Simulation summary

With r2SCAN+rVV10, we obtain for a free-standing rutile (P42/mnm) TiO₂(110) slab with 6 cation layers (2×1 cell, bare faces, 1 tantalum in place of titanium and 1 nitrogen in place of oxygen per 38 Å² cell, dopants in the second cation layer) (remark: this method missed its lab check) a segregation energy relative to the film midplane, with E_seg < 0 meaning segregation is favourable of -0.123 eV per Ta.